thiophene adsorbed on amorphous SiO2 with 4.1 Si-CH3 per nm², not dissociated, surface concentration 0.69E14 cm-2 by r²SCAN+rVV10 (remark: one small patch, and a learned potential made the glass) -> net Bader charge of the adsorbate 0.03 e, vacuum level shift upon adsorption 0.03 eV
Al(C2H5)3 on Al-terminated θ-CuAl2(001) with 4.1 preadsorbed C2H5 per nm², 1.46 nm² surface supercell by rev-vdW-DF2 (remark: the surface itself rearranges) -> net Bader charge of the adsorbate -0.01 e, adsorption-induced work function change 0.21 eV, upper end of the adsorbate's harmonic vibrational spectrum 2995 cm-1
Ru(C6H6)(chd) adsorbed on Ru(10-15) precovered with 11.8 H per nm², 1.69 nm² cell, chd: 1,3-cyclohexadiene by rev-vdW-DF2 -> net Bader charge of the adsorbate -0.12 e, adsorption-induced work function change -1.32 eV, upper end of the adsorbate's harmonic vibrational spectrum 3096 cm-1
MgCp2 adsorbed on Mo(110), with half a layer of O in threefold hollows (2×1), not dissociated, surface concentration 0.89E14 cm-2 by r²SCAN+rVV10 (remark: partly dissociated, with a bond stretched by over 18%) -> net Bader charge of the adsorbate 0.44 e, work function change upon adsorption -0.73 eV
SnMe4 adsorbed on bare Cu(111), not dissociated, surface concentration 1.14E14 cm-2 by r²SCAN+rVV10 -> net Bader charge of the adsorbate -0.05 e, work function change upon adsorption -0.50 eV
CO adsorbed on Ge(100)-(2×1), with one H on each dimer atom, coverage 0.78 per nm², intact by r²SCAN+rVV10 -> net Bader charge of the adsorbate -0.03 e, vacuum level shift upon adsorption 0.02 eV
TaHCl4 adsorbed on Al-terminated Al3Ta(110) by rev-vdW-DF2 -> net Bader charge of the adsorbate -2.06 e, Δφ on adsorption at 1.4 nm² per adsorbate 0.96 eV, upper end of the adsorbate's harmonic vibrational spectrum 1505 cm-1
Cl2 adsorbed on AlN(0001), with NH2 on three in four of the top Al atoms and NH3 on the rest, coverage 1.00 per nm², intact by r²SCAN+rVV10 (remark: the slab has an unscreened polarization field) -> net Bader charge of the adsorbate -0.32 e, vacuum level shift upon adsorption 1.59 eV
atomic Si adsorbed on Si-terminated tetragonal WSi2(112) by rev-vdW-DF2 -> net Bader charge of the adsorbate 0.02 e, Δφ on adsorption at 1.24 nm² per adsorbate 0.03 eV, upper end of the adsorbate's harmonic vibrational spectrum 239 cm-1
atomic H adsorbed on Al/Ni-terminated NiAl(110) precovered with 7.5 Cl per nm², 0.94 nm² cell by rev-vdW-DF2 -> net Bader charge of the adsorbate -0.41 e, adsorption-induced work function change -0.01 eV, upper end of the adsorbate's harmonic vibrational spectrum 1594 cm-1
RuF adsorbed on Ru/Si-terminated CsCl-type RuSi(110) by rev-vdW-DF2 -> net Bader charge of the adsorbate -0.81 e, Δφ on adsorption at 0.97 nm² per adsorbate 0.65 eV, upper end of the adsorbate's harmonic vibrational spectrum 613 cm-1
SiHCl on Co/Si-terminated CoSi(100) by rev-vdW-DF2 -> net Bader charge of the adsorbate 0.02 e, Δφ on adsorption at 1.17 nm² per adsorbate 0.07 eV, upper end of the adsorbate's harmonic vibrational spectrum 2078 cm-1